Calculated properties

According to r2SCAN+rVV10, CaPdBi2 (space group Cmcm) has an average net Bader charge per Ca atom of 1.39 e, an average net Bader charge per Pd atom of -0.70 e and an average net Bader charge per Bi atom of -0.35 e.

According to r2SCAN meta-GGA, Mo12Al3Si (space group Pmmm) has an average net Bader charge per Mo atom of -0.23 e, an average net Bader charge per Al atom of 1.15 e and an average net Bader charge per Si atom of -0.65 e.

According to r2SCAN meta-GGA, SrCeF6 (space group Fm-3m) has an average net Bader charge per Sr atom of 1.76 e, an average net Bader charge per Ce atom of 2.67 e and an average net Bader charge per F atom of -0.74 e.

According to r2SCAN+U, CaMnIn4O8 (space group R3m) has an average net Bader charge per Ca atom of 1.57 e, an average net Bader charge per Mn atom of 1.53 e, an average net Bader charge per In atom of 1.91 e and an average net Bader charge per O atom of -1.34 e.

According to r2SCAN meta-GGA, Pr4NS3Cl3 (space group P6_3mc) has an average net Bader charge per Pr atom of 2.02 e, an average net Bader charge per N atom of -1.72 e, an average net Bader charge per S atom of -1.32 e and an average net Bader charge per Cl atom of -0.80 e.

At the r2SCAN meta-GGA level, Dy2Te4SO14 (space group P-1) shows an average net Bader charge per Dy atom of 2.31 e, an average net Bader charge per Te atom of 2.43 e, an average net Bader charge per S atom of 4.08 e and an average net Bader charge per O atom of -1.32 e.

At the r2SCAN meta-GGA level, CsBiO3 (space group R-3) shows an average net Bader charge per Cs atom of 0.88 e, an average net Bader charge per Bi atom of 2.53 e and an average net Bader charge per O atom of -1.14 e.

At the r2SCAN meta-GGA level, ScTi2AlC (space group P4/mmm) shows an average net Bader charge per Sc atom of 1.49 e, an average net Bader charge per Ti atom of 1.24 e, an average net Bader charge per Al atom of -1.61 e and an average net Bader charge per C atom of -2.36 e.

At the r2SCAN+rVV10 level, Ba2Pd4InBi3 (space group P-4m2) shows an average net Bader charge per Ba atom of 1.28 e, an average net Bader charge per Pd atom of -0.67 e, an average net Bader charge per In atom of 0.29 e and an average net Bader charge per Bi atom of -0.06 e.

At the r2SCAN meta-GGA level, AgZn2F6 (space group C2/m) shows an average net Bader charge per Ag atom of 1.31 e, an average net Bader charge per Zn atom of 1.53 e and an average net Bader charge per F atom of -0.73 e.

According to r2SCAN meta-GGA, Y4PdAl (space group C2/c) has an average net Bader charge per Y atom of 1.16 e, an average net Bader charge per Pd atom of -2.16 e and an average net Bader charge per Al atom of -2.48 e.

According to r2SCAN meta-GGA, SrCoPdAl5 (space group Imm2) has an average net Bader charge per Sr atom of 1.34 e, an average net Bader charge per Co atom of -3.79 e, an average net Bader charge per Pd atom of -3.47 e and an average net Bader charge per Al atom of 1.18 e.

According to r2SCAN meta-GGA, V6WAl (space group Pm-3) has an average net Bader charge per V atom of 0.35 e, an average net Bader charge per W atom of -1.72 e and an average net Bader charge per Al atom of -0.40 e.

At the r2SCAN meta-GGA level, Au2PbBi (space group Amm2) shows an average net Bader charge per Au atom of -0.57 e, an average net Bader charge per Pb atom of 0.61 e and an average net Bader charge per Bi atom of 0.53 e.

According to r2SCAN meta-GGA, ordered NaIn0.75Ga0.25S2 (space group R-3m) has an average net Bader charge per Na atom of 0.86 e, an average net Bader charge per In atom of 1.46 e, an average net Bader charge per Ga atom of 1.39 e and an average net Bader charge per S atom of -1.15 e.

At the r2SCAN meta-GGA level, Ca2Pd3Sn2 (space group R3m) shows an average net Bader charge per Ca atom of 1.37 e, an average net Bader charge per Pd atom of -0.86 e and an average net Bader charge per Sn atom of -0.07 e.